orthorhombic FeLi2Br4 (Cmmm, No. 65), neutral V_{Li}, 28-atom host supercell by optPBE-vdW (remark: doubtful) → calculated widest band gap in the vicinity of the Fermi level 0.297 eV
tetragonal GaAl2Mn (P4_2/mnm, No. 136) by vdW-DF2 → calculated electronic band gap 0.00 eV
MoCuO4-III, Se_{Cu}, 1/4 substitution by DFT-r2SCAN (remark: not the ground state) → net spin magnetic moment per cell 1 Bohr magnetons, maximum atom-resolved spin moment 0.493 Bohr magnetons
orthorhombic WRuO5 (Pmma, No. 51), (100) surface, 7.7 Å thick layer by DFT-r2SCAN → density of states within about 0.2 eV of the Fermi energy 0.379 states/eV per atom
trigonal In3Ir2 (P-3m1, No. 164), (0001) surface, 11.0 Å thick layer by v2-sregTM → density of states within about 0.2 eV of the Fermi energy 0.555 states/eV per atom
tetragonal Ga7CuBa2 (P4mm, No. 99), neutral V_{Ga} (site 3 of 5), 30-atom host supercell by r2SCAN+SOC → density of states within about 0.4 eV of the Fermi energy 0.376 states/eV per atom
tetragonal AlSc4Mg3 (P4/mmm, No. 123) by DFT-r2SCAN → cell length a 3.525 Å, c 14.27 Å
In2Al5Sb7 (I-4m2) by PBEsol+D3(BJ) → calculated widest band gap in the vicinity of the Fermi level 0.881 eV, calculated ε(lowest unoccupied) − ε(highest occupied) 0.881 eV
Y5SnSe4 (I4/m) by SevenNet-0 (machine-learned potential) (remark: without LO-TO splitting) → highest-frequency Γ mode without LO–TO splitting 200 cm⁻¹
YIrSi (Pnma) by DFT-r2SCAN → ΔE_f -1.15 eV per atom
monoclinic AuKI4 (P2_1/c, No. 14), (001) surface, 6.8 Å thick layer by DFT-HSE06 → average nearest-neighbor distance 2.779 Å, distance between the top and bottom atomic planes of the slab 4.603 Å, shortest interatomic contact 2.632 Å
Zr2V3Pt (P63/mmc), neutral V-on-Zr antisite, 36-atom cell, from the pure elements by DFT-HSE06 (remark: doubtful: it includes the strain energy of another functional's geometry) → formation energy E_f 1.34 eV
Sn4HfS9Se, neutral V_{S} (site 9 of 9) in a sheet, 30-atom host supercell by optB88-vdW → conduction band minimum below the vacuum level 5.43 eV
orthorhombic HfBaSe3 (Cmcm, No. 63) by DFT-HSE06 → cell length a 5.198 Å, cell parameter along the b axis 21.71 Å, c 5.253 Å, density 6.191 g/cm3, average nearest-neighbor distance 2.719 Å, shortest interatomic contact 2.541 Å
ThCr2Si2-type Fe2HoSi2 by DFT-HSE06 → calculated electronic band gap 0.00 eV
Ta4Se7S (Cm) by PET-MAD-S 1.6 (machine-learned potential) (remark: doubtful: it includes the strain energy of another functional's geometry) → ΔE_f -0.94 eV per atom